First-principles data

MACE-MPA-0 (machine-learned potential) gives a neutral vacancy on the Br sublattice (site 4 of 6) in CsLi2YBr6 in P1 (30 atoms per supercell, pure elements as reference) a formation energy of 2.97 eV. PBEsol predicts that a neutral vacancy on the Ca sublattice in Ca2AgCu4As3 in P-4m2 (30 atoms per supercell, pure elements as reference) has a formation energy of 3.30 eV. optPBE-vdW predicts that neutral N in an interstitial position in Ta8W in I4/mmm (W-rich limit, 27-atom supercell) (remark: doubtful: it includes the strain energy of another functional's geometry) has a formation energy of -2.35 eV. vdW-DF2 predicts that a neutral vacancy on the S sublattice (next to 1 Mo and 2 Sn) in a sheet of SnWMoS6 (27 atoms per supercell, pure elements as reference) (remark: doubtful: it includes the strain energy of another functional's geometry) has a formation energy of 1.20 eV. r2SCAN+rVV10 predicts that a neutral vacancy on the Sn sublattice (site 7 of 7) in Sn7Si5 in Pm (Si-rich limit, 24-atom supercell) (remark: doubtful: it includes the strain energy of another functional's geometry) has a formation energy of 3.12 eV. HSE06+D3(BJ) predicts that a neutral Ni self-interstitial in RhNi3Se8 in P-3m1 (36 atoms per supercell, pure elements as reference) (remark: doubtful: it includes the strain energy of another functional's geometry) has a formation energy of -0.33 eV. r2SCAN gives a neutral vacancy on the Pt sublattice (site 2 of 2) in Y4RuPt3 in P4/mmm (32 atoms per supercell, pure elements as reference) a formation energy of 2.39 eV. PET-OMAD-S (machine-learned potential) predicts that a neutral vacancy on the Ag sublattice in Pd2AgCuIn in R3m (35 atoms per supercell, pure elements as reference) has a formation energy of 1.49 eV. MS1 predicts that a neutral In self-interstitial in La2Rh4InSn3 in P-4m2 (30 atoms per supercell, pure elements as reference) (remark: doubtful: it includes the strain energy of another functional's geometry) has a formation energy of 1.91 eV. SevenNet-l3i5 (machine-learned potential) predicts that a neutral vacancy on the Ru sublattice in Ta2NbRu in Fm-3m (32 atoms per supercell, pure elements as reference) has a formation energy of 3.81 eV. HSE06 gives a neutral vacancy on the Pd sublattice (site 1 of 2) in ScHfPd6 in P6_3/mmc (32 atoms per supercell, pure elements as reference) (remark: doubtful: it includes the strain energy of another functional's geometry) a formation energy of 2.11 eV. HSE06 predicts that a neutral Ga antisite on the In site in ordered In0.5Ga0.5P0.5Sb0.5 in I2_12_12_1 (32 atoms per supercell, pure elements as reference) (remark: doubtful: it includes the strain energy of another functional's geometry) has a formation energy of -0.18 eV.